{"formula": "free-standing ZrO2 slab (parent phase: polar orthorhombic Pca21, orientation: (110), cation layers: 8)", "case": "polar axis ∥ c, 1 O removed and 1 NH put in instead at each surface of a 37 Å² cell", "xc": "r²SCAN+rVV10", "remark": "not checked against measurements", "surface energy (mean of both faces, relative to the crystal and free NH3 and H2O at 0 K) [J/m2]": 2.4, "energy relative to the bulk monoclinic (P21/c) phase and free NH3 and H2O at 0 K [meV per cation]": 727.2, "energy of the crystal that it was cut from relative to the bulk monoclinic (P21/c) phase [meV per cation]": 34.8, "energy change from the bare film (per O replaced by NH, taking up NH3 and giving off H2O, negative if favorable) [eV]": 1.167}
{"formula": "free-standing (100) slab of monoclinic (P21/c) HfO2 with 6 cation layers", "case": "surface excess of 2 O per 27 Å² on each side, as peroxo species", "xc": "r²SCAN on r²SCAN+rVV10 geometries", "remark": "not checked against measurements", "surface energy (mean of both faces, relative to the crystal and free O2 at 0 K) [J/m2]": 2.3, "energy relative to the bulk monoclinic (P21/c) phase and free O2 at 0 K [meV per cation]": 654.3, "energy change from the bare film (per O added as a peroxide, taking up O2, negative if favorable) [eV]": 0.295, "magnitude of the difference between its faces' vacuum levels [eV]": 0.01}
{"formula": "free-standing Hf0.5Zr0.5O2 slab (parent phase: polar orthorhombic Pca21, orientation: (010), cation layers: 6)", "case": "spontaneous polarization along c, Hf/Zr/Hf/Zr plane sequence, top and bottom surfaces each with 3 H2O added per 27 Å²", "xc": "HSE06 on r²SCAN+rVV10 geometries", "remark": "the same calculation in r2SCAN+rVV10 missed its lab check", "surface energy (mean of both faces, relative to the crystal and free H2O at 0 K) [J/m2]": -0.3, "energy change from the bare film (per H2O taken up, negative if favorable) [eV]": -1.162}